Simulation summary

Calculations on triclinic Zr₃TiMo₂N₆ (zirconium titanium molybdenum nitride) in P1̄ with HISS yield an electronic DOS in a window of about ±0.4 eV centered on the Fermi energy of 0.247 states/eV per atom.

With AM05, we obtain for a neutral Xe interstitial in Cu2HfSSe2 in P-1 (24-atom cell, from the pure elements) (remark: doubtful: it includes the strain energy of another functional's geometry) an energy of formation of 5.48 eV.

With DFT-PBEsol, we obtain for a (100)-oriented tetragonal AgBGeO₄ surface in I4̄ (slab thickness = 4.9 Å) a valence band maximum below the vacuum level of 5.40 eV.

With DFT (r2SCAN), we obtain for a (101̄0)-oriented hexagonal Ti-Cu-Al compound Ti₂CuAl₃ surface in P6₃/mmc (slab thickness = 4.4 Å) a net magnetic moment μ of 0.37 μB per atom.

Calculations on the neutral Se_Sc defect (site 2 of 3) in orthorhombic Sc₅AsSe₄ in Immm (30-atom supercell) with BEEF-vdW yield an electronic DOS in a window of about ±0.4 eV centered on the Fermi energy of 0.444 states/eV per atom.

With HSE06+D3, we obtain for a 2D sheet of trigonal Mg₂Al₂Se₃Te₂ in P3̄m1 (thickness of 2 layers) an average nearest-neighbor distance ⟨d_NN⟩ of 2.512 Å.

Calculations on tetragonal Ba₂HfS₂Se₂ in I4/mmm with DFT-PBEsol (remark: without LO-TO splitting) yield a highest-frequency Γ mode without LO–TO splitting of 361 cm^-1.

With HISS, we obtain for the (100) surface of Rh2PtIn in I4/mmm (6.0 Å film) an electronic DOS in a window of about ±0.2 eV centered on the Fermi energy of 0.557 states/eV per atom.

With DFT (r2SCAN), we obtain for orthorhombic BaLaNO in Pca2₁ a calculated direct band gap of 1.483 eV.

With SOGGA, we obtain for a (100)-oriented tetragonal U-Fe-Sn compound U₂Fe₂Sn surface in P4/mbm (slab thickness = 7.2 Å) a work function Φ of 3.26 eV.

With hybrid DFT (HSE06), we obtain for Y substituting for Sr in SrAg5 in F-43m (1 in 4) (remark: doubtful: it includes the strain energy of another functional's geometry) a ΔE_sub of -0.05 eV.

With DFT-PBEsol, we obtain for monoclinic Ta-Nb-W compound Ta₃Nb₃W in Cm an E_form of -0.02 eV/atom.